[r2SCAN meta-GGA] amorphous tin zinc oxide (Sn:Zn = 1:1 in atomic ratio) with interstitial hydrogen, OH species in charge state +1, O–Zn bond length 2.03 Å, O–Sn bond length 2.12 Å, nonbonded H···O 2.31 Å to the next O (remark: a learned potential made the glass; this method's wavenumbers just missed their lab check): harmonic O–H stretch wavenumber = 3691 1/cm, d_O-H = 0.969 Å, QTAIM charge of H = 0.57 e
[r2SCAN meta-GGA] interstitial H in amorphous InGaZnO4 of low density (5.53 g/cm³), charge -1, as a hydroxyl whose O is bonded to Ga at 1.91 Å, In at 2.18 Å, with the next O 1.94 Å from H (remark: a learned potential made the glass; this method's wavenumbers just missed their lab check): harmonic O–H stretch wavenumber = 3565 1/cm, d_O-H = 0.973 Å, QTAIM charge of H = 0.59 e